When ZrGe2 (021) on RbLaSe2 (0001) is calculated with r²SCAN+rVV10, the shortest interatomic distance across the interface is 3.47 angstrom and the dipole potential step across the interface is 2.42 eV.